{"compound": "ErAuSb", "space_group": "F-43m, #216", "method": "r²SCAN+rVV10", "remark": "4f moments left out", "magnetization M [μ_B/atom]": 0.00}
{"compound": "Al(OH)F2·H2O", "space_group": "C2/m, #12", "method": "r²SCAN+rVV10", "formation energy per atom [eV atom⁻¹]": -2.24}
{"compound": "AuS2I", "space_group": "C2/m, #12", "method": "DFT-HSE06", "calculated smallest direct gap [eV]": 1.62}
{"compound": "Na2H2F3(HF2)", "space_group": "Amm2", "method": "DFT-HSE06", "calculated band gap [eV]": 9.13}
{"compound": "YCo2", "space_group": "P4/nmm, #129", "method": "DFT-PBE", "formation energy per atom [eV atom⁻¹]": -0.07}
{"compound": "copper chromite (CuCr2O4)", "space_group": "I4_1/amd, #141", "system": "start: HSE06", "method": "spin-polarised G0W0 from HSE06 (with PBEsol+U's spin-orbit coupling added)", "SOC-corrected G₀W₀ bandgap (HSE06 starting point) [eV]": 2.69, "conduction band edge spin splitting (HSE06+G0W0 with SOC) [eV]": 1.40, "HSE06+G0W0+SOC energy of the lowest empty d level relative to the conduction band minimum [eV]": 0.00}
{"compound": "Pd3AgZn2Te2", "space_group": "Pmma, #51", "method": "r²SCAN+rVV10", "atomic volume [Å³/atom]": 18.0}
{"compound": "CN2S2Cl2", "space_group": "P-1, #2", "method": "r²SCAN+D4", "formation energy per atom [eV atom⁻¹]": 0.08}